{"compound": "the fifth transition state in the aqueous cleavage of the Si-N bond of Si(NH2)2(OH)-NHSiH3 (a cluster model of silicon nitride) by acid hydrolysis with H3O⁺", "system": "6 further explicit waters, etchant at 1 mol/L, associative path; at this point: H transfer", "method": "ωB97M-V/SMD//B3LYP-D4", "Wiberg bond index of the Si–N bond to the leaving group": 0.60, "IAO atomic charge at the Si centre [e]": 1.77, "leaving N atom charge (IAO) [e]": -1.10}
{"compound": "amorphous In-Ga-Zn oxide (In:Ga:Zn = 2:1:3)", "system": "metal with a share of the trapped electrons at interstitial H (charge -1; with two electrons trapped on metals)", "method": "r2SCAN ΔSCF", "remark": "not checked against measurements; a learned potential made the glass; without the cell's charged background, about 0.2 eV higher per unit of positive charge; most sites may ionize in a larger cell; some sites include a lasting rearrangement of the glass; most sites are probably less stable than at charge +1", "ΔEB(Zn 2p) relative to the Zn average in the defect-free film (mean of 12 sites where the atom is Zn) [eV]": -0.12, "min. ΔBE(Zn 2p) (12 Zn sites, vs. mean Zn BE of the defect-free film) [eV]": -0.40, "ΔBE(Zn 2p) relative to the Zn mean in the defect-free film (max of 12 Zn sites) [eV]": 0.33}
{"compound": "exchange reaction RuCl4(g) + AlI3(g) → RuCl3I(g) + AlClI2(g)", "method": "ωB97X-D3(BJ)", "remark": "a ground state's spin is unsure", "ΔSTS (298 K, 1 bar, singlet, step 2 of 2, vs. separated reactants) [J/(mol K)]": -171.7, "ΔE_ZPE (separated reactants → transition state of singlet step 2 of 2) [kJ mol⁻¹]": 2.2}
{"compound": "Si vacancy with added 3 H near the interface of SiO2 on 4H-SiC(11-20)", "system": "2.3 Å into the 4H-SiC from interface 1", "method": "DFT-HSE06", "remark": "one site in one model; the defect moves or rebonds away from this site; its rebonding leaves an atom further out short of a bond; not checked against measurements", "ΔE_rxn of passivation by atom exchange with molecular H2 (< 0 if exothermic, mid-gap Fermi level in 4H-SiC) [eV]": -3.91}
{"compound": "diamond-cubic germanium", "space_group": "No. 227", "system": "S(Ge)–O(i) center, at the measured lattice, charge +2, Cs symmetry, atom: the defect's O, with 2 Ge as neighbours", "method": "DFT-r2SCAN", "Ge–O–Ge valence angle [°]": 132}
{"compound": "ZnS:Cd (16.7 cat%), layered hexagonal structure with the layers fixed flat", "system": "stress-free, one quasi-random Zn40Cd8S48 cell", "method": "DFT-PBEsol", "remark": "not checked against measurements", "energy difference from the wurtzite phase, E − E_wurtzite [meV per formula unit]": 314.0}
{"compound": "α-phase PdCl2(110)", "system": "reaction Pd* + 2 Cl* + HNMe2(g) → Pd vacancy + PdCl(NMe2)(g) + HCl(g) at a top Pd atom (originally bonded to 4 Cl), 1.55 nm² cell", "method": "RPBE//r2SCAN+rVV10", "remark": "r2SCAN+rVV10 missed its lab check on which materials etch; another spin state is close in energy", "overall ΔE per removed atom [eV]": 2.52}
{"compound": "gas-phase dissociative ionization e⁻ + AsCl2(NHtBu) → AsCl(NHtBu)⁺ + Cl + 2 e⁻", "method": "CCSD(T)//ωB97X-D3(BJ)", "remark": "not checked against measurements", "thermodynamic threshold energy at 0 K [eV]": 10.02}
{"compound": "bond cleavage in CH3OH* yielding CH2OH* and H* on the (211) facet of Ir after preadsorption of 1.6 C5H4Et per nm²", "system": "1.82 nm² cell", "method": "harmonic transition-state theory on optB88-vdW//rev-vdW-DF2", "remark": "the same calculation in rev-vdW-DF2 missed its lab check on clean surfaces' barriers; the barrier may be too high, as the path starts above the reactants' lowest state", "base-10 logarithm of the forward reaction rate constant in s⁻¹ at 200 °C": 7.8, "base-10 logarithm of the forward reaction rate constant in s⁻¹ at 300 °C": 8.7, "base-10 logarithm of the forward reaction rate constant in s⁻¹ at 400 °C": 9.3, "log10 of the site-normalized backward rate constant in s⁻¹ at unit coverages, 300 °C": 2.9}
{"compound": "reaction Ni(CH2CHCH2)(Cp)* → Ni(CH2CCH2)(Cp)* + H* on Ni-terminated δ-Ni2Si(100) (axes b < a < c) precovered with 7.6 H per nm²", "system": "1.05 nm² cell", "method": "rev-vdW-DF2", "remark": "this method missed its lab check on clean surfaces' barriers; the layer rearranges into a higher form than its reference, and a lower one may exist; an adsorbate's ring lies on the surface, and has nearly left its metal; the surface itself rearranges; only an estimate, as no saddle converged", "transition-state energy relative to the adsorbed reactant [eV]": 0.97}
{"compound": "surface-fluorinated monoclinic ZrO2(-111) (F coverage: 18.0 atoms/nm²)", "system": "reaction Zr(C2H5)2* + F* + Zn(C2H5)2(g) → Zr(C2H5)3* + ZnF(C2H5)(g) at a top Zr atom (originally bonded to 6 F; already out on the surface, 6.4 Å from its lattice site), in a rebuilt form of the surface, 1.33 nm² cell", "method": "RPBE//r2SCAN+rVV10", "remark": "not checked against measurements; the last uptake includes an O atom's return to its site; the surface has many rebuilt forms, and lower ones may exist; the surface is metastable, as it has a lower form", "reaction energy for uptake of the ligand [eV]": 0.79}
{"compound": "unmodified ZrO2(001) in the monoclinic phase", "system": "ordered monolayer of the phosphonic acid C10H6F17O3P (R-PO(OH)2 → RPO3H* + H*, R = 1H,1H,2H,2H-perfluorodecyl, H* on a surface anion), 1.86 molecules per nm², 1 per cell", "method": "optB88-vdW on rev-vdW-DF2 geometries", "remark": "not checked against measurements; the surface may rebuild to a lower form; protons moved, so the layer isn't quite the equation's product; includes a rearrangement of the surface; the reference surface relaxed to a lower form", "energy of reaction per attached molecule starting from the unfunctionalised substrate and the gas (negative if downhill) [eV]": -5.19}
{"compound": "GaN(10-10) with all Ga on-top sites singly occupied by NH2 and all N on-top sites by H", "system": "band of the Hf-Cl stretch of Cl bonded to Hf (one mode per cell) at the reacting site after the step N-H* + HfCl4 → N-HfCl3* + HCl, 1.0 nm² cell", "method": "r2SCAN+rVV10", "remark": "the product may have lower forms", "⟨d⟩ of the stretching bonds [angstrom]": 2.346, "bond-parallel Cartesian force constant k∥ between the two bonded atoms [eV/Å²]": 13.4}
{"compound": "breaking of the Si-N bond by H2F3⁻(aq) in SiN_x modeled as the cluster Si(OH)F2-NHSiH3", "system": "3 further explicit waters, etchant at 1 mol/L, associative path", "method": "ωB97M-V/SMD//B3LYP-D4", "remark": "this method missed its lab check; ωB97M-V's Si-N barriers are far below those from measured etch rates", "gas-phase electronic term ΔE‡_gas of the Gibbs energy of activation at 25 °C [kJ mol⁻¹]": -107.1, "continuum solvation correction ΔΔG_solv to the free-energy barrier at 25 °C [kJ mol⁻¹]": 59.8, "zero-point correction to the Gibbs free energy barrier at 25 °C [kJ mol⁻¹]": 12.4, "thermal enthalpy term ΔH‡_therm of the Gibbs energy of activation at 25 °C [kJ mol⁻¹]": -2.0, "-TΔS term in the Gibbs free energy barrier at 25 °C [kJ mol⁻¹]": 60.8}
{"compound": "tantalum diboride (TaB2)", "space_group": "No. 191", "system": "Ca(Ta) center", "method": "RPBE on r2SCAN geometries", "remark": "not checked against measurements", "Ca impurity formation energy, referenced to bulk Ca and bulk Ta [eV]": 0.49}
{"compound": "amorphous ternary oxide containing indium and zinc in a mole ratio of 1 to 1", "system": "O atom (bonded to 2 In and 2 Zn at 1.95 to 2.47 Å), defect-free, quenched sample 5", "method": "DFT-r2SCAN", "remark": "such values missed their lab check; a learned potential made the glass", "¹⁷O quadrupolar coupling constant C_Q [MHz]": 4.54, "EFG asymmetry parameter η": 0.41}
{"compound": "NH2NH on Mo(110) in the presence of preadsorbed acac (2.3 ligands/nm²)", "system": "1.75 nm² cell, acac: acetylacetonate", "method": "rev-vdW-DF2", "remark": "the layer has a lower arrangement that the search missed", "total net Bader charge summed over the adsorbate atoms [e]": -0.48, "Δφ on adsorption [eV]": -0.31, "upper end of the adsorbate's harmonic vibrational spectrum [cm-1]": 3333}
{"compound": "hafnium dioxide (HfO2)", "space_group": "No. 29", "system": "N(O)–Sc(Hf) center, charge +3, at a 3-fold site of O, C1 symmetry, local vibrational mode: the highest of 2", "method": "PBEsol at r2SCAN's lattice", "remark": "its lab check passed, but had no case like this", "harmonic frequency ω [cm-1]": 1098}
{"compound": "rutile germanium oxide", "system": "Ga(Ge)–N(O) center, charge +4, C1 symmetry, local vibrational mode: the 2nd highest of 2 found about its light atoms, mainly a stretch of O-N", "method": "DFT-r2SCAN", "remark": "its lab check passed, but had no case like this", "harmonic frequency ω [cm-1]": 1169, "ν̃_harm (¹⁴N → ¹⁵N at the defect's N) [cm-1]": 1144, "harmonic LVM frequency with one ¹⁶O located 1.28 Å from the defect N replaced by ¹⁸O [cm-1]": 1150}
{"compound": "interstitial O near the interfaces of the HfO2/SiO2 stack on Si(001)", "system": "0.9 Å into the amorphous HfO2 from interface 2, the first interface of SiO2 with HfO2, bonded to 1 Hf + 1 O + 1 Si at charge 0, bonded to 1 Hf + 2 Si at charge -2", "method": "TASK", "remark": "one site in one model; shallow levels aren't counted; includes a wider rearrangement of the stack; the defect moves or rebonds away from this site; its depth differs with its charge", "stable defect charge state q from VBM to CBM of Si [e]": -2}
{"compound": "the reaction SiI2* → SiI* + I* on Si/Ti-terminated Ti5Si3(0001)", "method": "optB88-vdW//rev-vdW-DF2", "remark": "the same calculation in rev-vdW-DF2 missed its lab check; the program warned about an electronic state; further bonds break past the saddle", "transition-state energy relative to the adsorbed reactant [eV]": 0.97, "apparent activation barrier, referenced to the gas-phase reactant [eV]": -2.91}
{"compound": "Si(001)-(2×1) surface terminated with hydrogen except at the reaction site", "system": "band of the symmetric Ge-H stretch of GeH3 bonded to Ge (one mode per cell) at the reacting site after the step Ge2H6(g) → Ge2H5* + H* (at the two atoms of one dimer (bare Si and bare Ge)), 2.4 nm² cell", "method": "rev-vdW-DF2", "remark": "the product may have lower forms", "⟨d⟩ of the stretching bonds [angstrom]": 1.542}
{"compound": "a 2-atom Rh cluster on α-cristobalite SiO2(101) with 2.4 OSiMe3 and 2.4 OH per nm²", "system": "lowest flat-lying form", "method": "r2SCAN+rVV10", "remark": "may include a change of the surface itself; an atom lies within the surface", "sum of the Bader charges of the cluster atoms [e]": 0.13, "adhesion energy relative to the free cluster frozen in its supported geometry (positive = bound) [eV]": 2.59}
{"compound": "an O vacancy in amorphous In-Ga-Sn oxide (In:Ga:Sn = 1:1:1)", "system": "mean over 3 sites with 3 In + 1 Sn around the O site, Fermi level at the conduction band minimum, against ½O2", "method": "DFT-HSE06", "remark": "a learned potential made the glass; not checked against measurements", "defect formation energy, q = +2 [eV]": 2.28}
{"compound": "homogeneous gas-phase protolytic reaction between TaF5 and PH3 producing Ta(PH2)F4 and HF", "method": "ωB97X-D3(BJ)", "entropy change of the reaction at 298 K and 1 bar [J/(mol K)]": 7.2, "zero-point energy correction to the reaction enthalpy [kJ mol⁻¹]": 1.4}
{"compound": "titanium mononitride (TiN)", "space_group": "No. 225", "system": "in shear on (111) along [11-2], other stresses relaxed", "method": "DFT-r2SCAN", "remark": "past the first instability in r2SCAN", "d(Ti–N) of the most stretched bond at shear strain γ = 17.5% [angstrom]": 2.222, "d(Ti–N) of the most stretched bond at shear strain γ = 21% [angstrom]": 2.248, "d(Ti–N) of the most stretched bond at shear strain γ = 24.5% [angstrom]": 2.277, "d(Ti–N) of the most stretched bond at shear strain γ = 28% [angstrom]": 2.307, "d(Ti–N) of the most stretched bond at shear strain γ = 31.5% [angstrom]": 2.339, "d(Ti–N) of the most stretched bond at shear strain γ = 35% [angstrom]": 2.373}
{"compound": "luzonite Ga0.75Al0.25As", "space_group": "No. 215", "system": "Ca(Ga) center, an ordered alloy", "method": "DFT-HSE06", "remark": "unreliable, as a larger cell changes the relaxation energy greatly; not checked against measurements", "dFC (electron capture, initial charge state 0) [eV]": 0.21, "avg. phonon energy (e⁻ capture at q = 0) [meV]": 21}
{"compound": "a-InGaZnO4 (6.9 OH/nm²)", "system": "loss peak (mostly the antisymmetric deformation of CH3 bonded to Sn; the higher in wavenumber of 2 such) in the infrared difference spectrum (after less before, reacting groups only, field normal to the surface, 20 cm-1 line width) of the step O-SnMe3* + H2O → O-SnMe2(OH)* + CH4 (earlier: SnMe4 binds at O-H and loses Me as CH4), 1.2 nm² cell", "method": "r2SCAN+rVV10", "remark": "such values missed their lab check in r2SCAN+rVV10; one small patch, and a learned potential made the glass; the product may have lower forms", "harmonic frequency ω [cm-1]": 1460}
{"compound": "α-aluminium oxide", "system": "Ca(Al)–Zr(Al) center, charge +2, spin 1, about C1 symmetry, nucleus: O with 4 Al at 1.87 to 2.19 Å and 1 O at 2.14 Å, with the most spin, mean of 2 alike", "method": "DD-PBE0 on HSE06 geometries", "a_iso(¹⁷O) [MHz]": -32.1, "¹⁷O anisotropic HFCC A_aniso (A∥ = A_iso + 2A_aniso) [MHz]": -42.1, "CQ(¹⁷O) [MHz]": -8.87, "spin-up minus spin-down electron count in the atom's Voronoi cell [electrons]": 0.510}
{"compound": "Ag at the Σ13 symmetric tilt grain boundary of hcp Ru with boundary plane (31-40) and tilt axis [0001]", "system": "one solute atom per 0.83 nm²", "method": "RPBE", "remark": "only its sign in r2SCAN was checked against measurements; the host has moments that may be an artifact", "ΔW_sep per solute atom (Rice-Wang), solute at the most stable site of either fracture surface, negative for embrittlement [eV]": -1.34}
{"compound": "clean AlN(10-10)", "system": "surface Al atom (bonded to 3 N, and to Cl of the adsorbate; 0.1 Å above the adsorbate-free surface's top heavy atom) beside reacted Cl2 (split into Cl (on Al) and Cl (on N)), coverage 1.08 per nm²", "method": "HSE06 ΔSCF on r2SCAN+rVV10 geometries", "remark": "its lab check passed, but had no case like this; other products may be lower", "ΔBE(Al 2p3/2) vs. the substrate peak [eV]": 1.12}
{"compound": "a (111) superlattice of perovskite SrZrO3 and BaZrO3", "system": "3 and 1 cation planes in turn, stress-free, space group P21", "method": "DFT-PBEsol", "remark": "not checked against measurements", "softest optical mode frequency at Γ (40 atoms per cell, LO-TO splitting not included) [cm-1]": 75, "highest optical phonon frequency at q = 0 (40-atom cell, no non-analytical correction) [cm-1]": 779}